First-principles data

[GGA-PBEsol] V3Ir5 (Amm2, No. 38), Rh_Ir (site 2 of 3), 1/20 substitution: energy of substitution = 0.1 eV
[AM05] BaAg2VS4 (I222, No. 23): computed E_gap = 0.0 eV
[Hartree-Fock] MgZnSiO4 (C2/m, No. 12), B_Si, 1/4 substitution: total spin magnetic moment of the cell = 1 μB, maximum atom-resolved spin moment = 0.722 μB
[GGA-PBEsol] KEuPdO3 (C2/m, No. 12): lattice constant a = 13.00 Å, b-axis lattice constant = 3.901 Å, c-axis lattice parameter = 7.313 Å, density ρ = 6.392 g/cc, nearest-neighbor distance averaged over all atoms = 2.143 Å, β (conventional cell) = 104.5 deg
[GGA-PBEsol] PtSi, (101) thin film, around 8 angstroms thick, outermost platinum swapped out for nickel: average DOS within approximately ±0.2 eV of the Fermi level = 0.317 states/eV per atom
[HISS] (110)-oriented Rb2LiAlH6 surface (Fm-3m, No. 225), film thickness 5.6 Å: E_vac − E_VBM = 5.0 eV
[r²SCAN] D03 WTa3 (Fm-3m, No. 225) (remark: doubtful: two programs disagree under PBEsol): index of refraction n for 589 nm light = 2.898, optical extinction coefficient at a wavelength of 589 nm = 2.467, index of refraction n for 193 nm light = 1.576, optical extinction coefficient at a wavelength of 193 nm = 3.689
[MS-B86bl] Ti5TaCo6, (010) thin film, roughly 12 Å in thickness, a {110} face of the cubic parent, outermost cobalt substituted with platinum: net magnetization = 0.4 μB per atom
[rVV10] VPt3Se5Te3 (P3m1), Sb substituting for Te (site 2 of 3), 1 in 9: average DOS within approximately ±0.4 eV of the Fermi level = 0.450 states/eV per atom, spin polarisation of the electronic states near the Fermi level = 43.70 %, total spin magnetic moment of the cell = 4.632 μB, maximum atom-resolved spin moment = 1.696 μB
[GGA-PBEsol] K2SnTeO6 (R3, No. 146), neutral V_K (site 2 of 2), supercell size: 40 atoms, reference: pure elements: defect formation enthalpy ΔH_f = 4.6 eV
[r²SCAN] ordered Hf0.5Ti0.5MoN (Pm, No. 6): lattice constant a = 4.785 Å, b-axis lattice constant = 3.003 Å, c-axis lattice parameter = 5.317 Å
[r²SCAN] ordered HgGeP0.5As1.5 (C2, No. 5): E_f = 0.0 eV/atom
[HSE] CsMg4As3 (P4/mmm, No. 123), neutral V_As (8-fold site), simulation box of 32 atoms (remark: doubtful): computed widest gap in the density of states around E_F = 0.594 eV, total spin magnetic moment of the cell = 1 μB
[SevenNet-l3i5 (machine-learned potential)] Mg2Cd4S3Se3 (P2/m), neutral F interstitial, 24-atom cell, from the pure elements: defect formation enthalpy ΔH_f = -2.1 eV
[HSE] TiNbGaC (P63mc): E_f = -0.8 eV/atom
[SevenNet-0 (machine-learned potential)] YSc2AlInN5 (C2/m, No. 12): E_f = -1.3 eV/atom
[HSE] Pb4Sn4Se2Te5S (C2/m) (remark: doubtful: the cell and its end members may not have kept one structure): E_mix (ref. Pb2Sn2SeTe3 and Pb2Sn2SeS3, both Cmmm) = 6.624 meV atom⁻¹
[GGA-PBEsol] Mg2HfPd9 (P4/mmm, No. 123), In_Mg, 1/4 substitution: energy of substitution = -0.1 eV
[HISS] YZrN2 (P4/mmm), In substituting for Y, 1 in 8: average DOS within approximately ±0.4 eV of the Fermi level = 0.172 states/eV per atom
[r²SCAN] InGa6N7 (R3, No. 146): computed widest gap in the density of states around E_F = 1.673 eV, computed energy of the lowest unoccupied state relative to the highest occupied state = 1.673 eV
[SG4] δ-MoN (P63mc): average DOS within approximately ±0.4 eV of the Fermi level = 0.405 states/eV per atom
[HSE] TaW3, (010) thin film, roughly 9 Å in thickness, a {110} face of the cubic parent, outermost tantalum substituted with titanium: computed E_gap = 0.0 eV
[TASK] (100)-oriented Cs2MgI4 surface (I4/mmm, No. 139), film thickness 14.5 Å: E_vac − E_VBM = 5.4 eV
[GGA-PBEsol] (110)-oriented IrNi3B2 surface (C2/m, No. 12), film thickness 10.1 Å: E_surf = 2.6 J m⁻²
[r²SCAN] La4NiGa3 (Pmm2, No. 25): lattice constant a = 4.320 Å, b-axis lattice constant = 4.598 Å, c-axis lattice parameter = 10.66 Å
[HSE] Nb4W3 (Cm), (010) surface, 8.0 Å film: workfunction = 3.8 eV
[r²SCAN] TaCo4Ag (F-43m, No. 216), neutral Ag_Ta, simulation box of 24 atoms: average DOS within approximately ±0.4 eV of the Fermi level = 0.860 states/eV per atom, spin polarisation of the electronic states near the Fermi level = -50.65 %, total spin magnetic moment of the cell = 25.68 μB, maximum atom-resolved spin moment = 1.849 μB
[HSE03] (110)-oriented Zr3ZnO surface (Cmcm, No. 63), film thickness 6.5 Å: workfunction = 3.4 eV
[PET-OMat-S (machine-learned potential)] (010)-oriented BaNiF4 surface (Cmc21, No. 36), film thickness 14.4 Å: E_surf = 0.3 J m⁻²
[GGA-PBEsol] Mg2Ga (P31c, No. 159), Cd_Ga (site 1 of 2), 1/18 substitution: average DOS within approximately ±0.4 eV of the Fermi level = 0.348 states/eV per atom
[GGA-PBEsol] (100)-oriented Zn6S5Se surface (C2, No. 5), film thickness 5.7 Å: E_surf = 0.6 J m⁻²
[GGA-PBEsol] CaMg2Cu2 (Cmc21, No. 36) (remark: without LO-TO splitting): highest optical phonon frequency at Γ = 288 cm⁻¹